Simulation summary

Compound & Symmetry & System & Method & Result \\
\hline
VAlC$_2$ & P6$_3$mc, hexagonal & - & PBEsol & calculated min. direct gap 0.823 eV \\
KCsH$_2$F$_4$ & I422, tetragonal & - & r²SCAN & calculated VBM–CBM gap 7.3 eV \\
GaInSe$_2$ & - & 2D sheet & PBEsol & lattice parameter a 3.862 Å; mean nearest-neighbour (NN) spacing 2.553 Å; vertical distance between the top and bottom atoms 5.088 Å; mean Ga–neighbor distance (4 nearest neighbors) 2.525 Å \\
delafossite CuYO2 & R-3m & (11-20) surface, 5.3 Å film & SevenNet-0 (machine-learned potential) & surface formation energy 1.0 J/m^2 \\